A two-dimensional structure of Sc2Ge2S5 [P-3m1] (2L) was studied in rev-vdW-DF2, where its electron affinity equals 5.20 eV.